Calculated properties

formula & space group & case & functional & remark & result \\
\hline
LaPt4Ag & P-6m2 & - & AM05+SOC & - & DOS within ~0.2 eV of E$_{F}$ 0.716 states/eV per atom \\
W$_{4}$Nb$_{3}$Mo & Cm, #8 & +0.75% (001) biaxial strain & rev-vdW-DF2 & - & DOS within ~0.2 eV of E$_{F}$ 0.485 states/eV per atom \\
perovskite potassium magnesium trifluoride & Pm$\bar{3}$m, #221 & [001], [110] shear strain component = +2.25% & HSEsol & - & calculated min. direct gap 9.813 eV; E$_{strain}$ 0.990 meV/atom; tangential stress 1.128 GPa \\
Y$_{6}$Cd$_{2}$AlIn$_{3}$ & I4mm, #107 & - & DFT-LDA & doubtful: it includes the strain energy of another functional's geometry & E$_{form}$ -0.5 eV/atom \\